When trigonal As5In6P (P3m1, No. 156) is calculated with GGA-PBE, the ρ is 5.204 g/cm³, the mean nearest-neighbor separation is 2.653 angstrom, the length of lattice vector a is 4.339 angstrom, the length of lattice vector c is 21.41 angstrom and the mean distance between the indium site and the 4 closest atoms is 2.664 angstrom.
When orthorhombic AgBiCuSn (Pmm2, No. 25) is calculated with GGA-PBE, the ρ is 8.971 g/cm³, the mean nearest-neighbor separation is 2.719 angstrom, the length of lattice vector a is 4.304 angstrom, the unit-cell parameter b is 5.475 angstrom, the length of lattice vector c is 7.842 angstrom and the mean distance between the silver site and the 8 closest atoms is 2.931 angstrom.
We ran LDA on orthorhombic CdMg6S8Zn (Cmmm, No. 65) and found that its ρ is 3.535 g/cm³, its mean nearest-neighbor separation is 2.551 angstrom, its length of lattice vector a is 7.279 angstrom, its unit-cell parameter b is 20.64 angstrom, its length of lattice vector c is 3.629 angstrom and its mean distance between the sulfur site and the 6 closest atoms is 2.574 angstrom.
When Ga4Al3N3As4 (R3m) is calculated with GGA-PBE, the ρ is 4.630 g/cm³, the mean nearest-neighbor separation is 2.139 angstrom, the length of lattice vector a is 3.686 angstrom, the length of lattice vector c is 64.14 angstrom and the mean distance between the nitrogen site and the 4 closest atoms is 2.122 angstrom.
We ran GGA-PBEsol on Rb4WS4 (P-43m) and found that its ρ is 3.780 g/cm³, its mean nearest-neighbor separation is 2.746 angstrom, its length of lattice vector a is 6.598 angstrom and its mean distance between the tungsten site and the 4 closest atoms is 2.283 angstrom.
We ran GGA-PBEsol on cubic CuH3Sr (Pm-3m, No. 221) and found that its ρ is 5.027 g/cm³, its mean nearest-neighbor separation is 2.007 angstrom, its length of lattice vector a is 3.707 angstrom and its mean distance between the copper site and the 6 closest atoms is 1.853 angstrom.
When Fe3Co2Pt (P-3m1) is calculated with GGA-PBE, the ρ is 10.58 g/cm³, the mean nearest-neighbor separation is 2.479 angstrom, the length of lattice vector a is 4.120 angstrom, the length of lattice vector c is 5.127 angstrom and the mean distance between the platinum site and the 8 closest atoms is 2.586 angstrom.
We ran PBE+D3(BJ) on monoclinic MoS4W (Cm, No. 8) and found that its ρ is 6.537 g/cm³, its mean nearest-neighbor separation is 2.402 angstrom, its length of lattice vector a is 12.16 angstrom, its unit-cell parameter b is 3.155 angstrom, its length of lattice vector c is 5.466 angstrom and its conventional unit cell angle β is 98.61 deg.